[HSE06-D3(BJ)//r²SCAN+rVV10] silicon (100)-(2×1) with a single hydrogen on each dimer atom, etch step (*Si)2(*SiH)SiH + HF(g) → (*Si)2SiHF + *SiH2 (HF breaking the Si-Si dimer bond), A = 1.18 nm² per surface cell (remark: r2SCAN+rVV10 missed its lab check on barriers): activation energy Ea, referenced to the adsorbed state = 1.61 eV, ETS − E_separated reactants = 1.43 eV, reverse activation energy = 2.51 eV, highest overall barrier between any state and a later state on the energy profile = 1.61 eV
[RPBE//r²SCAN+rVV10] alpha-cristobalite SiO2 (101) surface, single silanol coverage 4.9 /nm², reaction O-Zr(NMe2)3* + NH3 → O-Zr(NH2)(NMe2)2* + HNMe2 (co-reactant's ligand exchange; following O-H* + Zr(NMe2)4 → O-Zr(NMe2)3* + HNMe2; the grafted Zr is bonded to one O and one OH of the surface), lateral cell area of 1.63 nm² (remark: r2SCAN+rVV10 missed its lab check on barriers; a barrierless path may exist; a lower path may exist): Ea (relative to the adsorbed state) = 1.25 eV, ETS − E(separated reactants) = 1.22 eV